Computed values

Compound	Symmetry	System	Theory	Remark	Result
the reaction acac* + N2H4* → Hacac* + NH2NH* on Ru(0001)	-	Hacac: acetylacetone (enol), acac: acetylacetonate	harmonic transition-state theory on optB88-vdW//rev-vdW-DF2	the same calculation in rev-vdW-DF2 missed its lab check on barriers; close to its periodic image, so may depend on the cell's size	log10 of the backward rate constant in site⁻¹ s⁻¹ at 300 °C and unit coverages 11.1
zircon-type hafnium silicate	-	fluorine–hydrogen defect pair (F_O–H_i), in its lowest form at each charge	HSE06	not checked against measurements	ΔE_f (q = 0) at a hydrostatic volume change ΔV/V_0 = -1.5% 46 meV; ΔE_f (q = 0) at a hydrostatic volume change ΔV/V_0 = +1.5% -61 meV; formation energy at -2% (001) biaxial strain relative to the unstrained crystal, q = 0 -9 meV; formation energy at +2% (001) biaxial strain relative to the unstrained crystal, q = 0 -25 meV; ΔE_form (-1% strain, uniaxial stress ∥ [100], q = 0, most stable orientation) -9 meV; ΔE_form (+1% strain, uniaxial stress ∥ [100], q = 0, most stable orientation) -14 meV
gas-phase ion-pair formation e⁻ + SiHMe2 → SiMe2⁺ + H⁻ + e⁻	-	-	PBE0-D3(BJ)//ωB97X-D3(BJ)	not checked against measurements	0 K thermochemical limit for the reaction 9.87 eV
gaseous Ru(acac)⁻	-	quintet, anion of: (acetylacetonato)ruthenium	PBE0-D3(BJ)//ωB97X-D3(BJ)	the triplet is spin-contaminated, so the true gap may differ much	electronic energy of the triplet state with respect to the quintet state 0.30 eV
peroxide state of self-trapped holes (charge +2) in amorphous In-Ga oxide with cation ratio In:Ga = 1:1	-	charge +2, as a peroxide ion, with O bonded to In at 2.20 Å, In at 2.30 Å, In at 2.30 Å, and O bonded to Ga at 1.99 Å, In at 2.16 Å	r2SCAN	a learned potential made the glass	O–O bond length 1.507 Å; highest local vibrational mode frequency of the defect (harmonic, frozen host) 850 cm⁻¹; mean Bader charge on those oxygen atoms -0.72 e
bare Cu(111)	-	reaction RuO4 → RuO3* + O* at a full inhibitor layer of ethanethiol (bound by EtSH → C2H5S* + ½ H2; 6.1 per nm²), less one molecule per cell,, 1.48 nm² cell, gas at 10 Pa	transition-state theory on rev-vdW-DF2//r2SCAN+rVV10	not checked against measurements; from a constrained structure, not a true saddle; the product can fall back, so it assumes a further step that takes 1 s; with estimated vibrations	base-10 logarithm of the per-site net rate in s⁻¹ at 150 °C, assuming no competing reactions -8.4; base-10 logarithm of the per-site net rate in s⁻¹ at 250 °C, assuming no competing reactions -6.7; base-10 logarithm of the per-site net rate in s⁻¹ at 350 °C, assuming no competing reactions -5.5
gas-phase negative ion formation via e⁻ + CoF(CO)2 → Co(CO)2 + F⁻	-	-	ωB97M-V//ωB97X-D3(BJ)	not checked against measurements; the double hybrid and the other functionals disagree	0 K thermochemical limit for the reaction 1.36 eV
O-site Cl dopant in a-Ga2O3	-	at an O site originally bonded to Ga at 1.81 Å, Ga at 1.89 Å, Ga at 1.90 Å, Fermi level at the conduction band minimum, against ½Cl2 and ½O2	HSE06	a learned potential made the glass; not checked against measurements; one site in one model; the ion has left its site, so it's more like an interstitial near a neutral vacancy	defect formation energy, q = -1 2.82 eV
amorphous GaZnO_x (Ga/Zn = 5/1)	-	Ga atom (bonded to 4 O at 1.79 to 1.98 Å), defect-free, quenched sample 1	LAK on r2SCAN geometries	such values missed their lab check; a learned potential made the glass	⁷¹Ga quadrupolar coupling constant C_Q 27.0 MHz
Al2O3	R-3c	corundum-type structure, in shear on (01-12) along [01-1-1], other stresses relaxed	PBEsol	not checked against measurements	engineering shear strain at peak shear stress 25.8 %
free-standing (010) slab of monoclinic (P21/c) ZrO2 with 3 cation layers	-	bare	HSE06 on r2SCAN+rVV10 geometries	not checked against measurements; it may have no barrier to the lower form; only metastable; the k-mesh can miss a band edge	electron affinity measured from the bulk E_C to the mean of the two surface vacuum levels 3.70 eV
interstitial H in amorphous In-Ga-Zn oxide (In:Ga:Zn = 2:1:1)	-	charge -1, as a hydroxyl whose O is bonded to Ga at 1.96 Å, Ga at 2.20 Å, In at 2.37 Å, with the next O 2.28 Å from H	r2SCAN	a learned potential made the glass; this method's wavenumbers just missed their lab check	harmonic vibrational frequency of the O-H stretch 3573 cm⁻¹; r(O–H) 0.976 Å; net atomic charge of H from Bader analysis 0.60 e